crystal & system & functional & remark & result \\
\hline
reaction 7 CoSi(s) + Co(iPr-amd)2(g) → 4 Co2Si(s) + Si3N4(s) + 15/2 C(s) + 17/2 CH4(g) & iPr-amd: N,N'-diisopropylacetamidinate & r²SCAN+rVV10//rev-vdW-DF2 & this method missed its lab check, putting depositions too far uphill & reaction energy (electronic) -10.31 eV; Gibbs reaction energy at 200 °C, all gases at 1 bar each -15.43 eV; Gibbs reaction energy at 300 °C, all gases at 1 bar each -16.33 eV; Gibbs reaction energy at 400 °C, all gases at 1 bar each -17.22 eV \\
CO₂ on the clean Ta-terminated (0001) surface of θ-TaN & coverage 1.12 per nm², reacted: split into O (on Ta) and CO (on Ta), 1 C-O bond opened & rev-vdW-DF2 & the same calculation in r2SCAN+rVV10 missed its lab check; the surface is metastable, as it has a lower form; other products may be lower & reactive adsorption energy E_ads vs. gas-phase adsorbate (more negative = stronger binding) -5.20 eV \\
gaseous Ir(hfac)(CO)2 & name: dicarbonyl(hexafluoroacetylacetonato)iridium & G0W0@ωB97X-D3(BJ)//ωB97X-D3(BJ) & not checked against measurements & vertical ionization energy from occupied level 1 (counted from the HOMO, degenerate levels as one) 8.9 eV; vertical ionization energy from occupied level 2 (counted from the HOMO, degenerate levels as one) 9.6 eV; vertical ionization energy from occupied level 3 (counted from the HOMO, degenerate levels as one) 9.8 eV; vertical ionization energy from occupied level 4 (counted from the HOMO, degenerate levels as one) 10.6 eV; vertical ionization energy from occupied level 5 (counted from the HOMO, degenerate levels as one) 10.8 eV; vertical ionization energy from occupied level 6 (counted from the HOMO, degenerate levels as one) 11.9 eV \\
polar orthorhombic (Pca21) HfO₂ with La on 6.25% of the cation sites and compensating vacancies on 1.56% of the O sites & (001) film at 0% biaxial strain, one quasi-random Hf30La2O63 cell, single domain, axis 1 the long one and 3 along the polarization as counted from fluorite & r²SCAN+rVV10 & not checked against measurements & elastic tensor component C11 369 GPa; elastic tensor component C22 376 GPa; elastic tensor component C33 378 GPa; elastic tensor component C23 128 GPa; elastic tensor component C13 113 GPa; elastic tensor component C12 143 GPa \\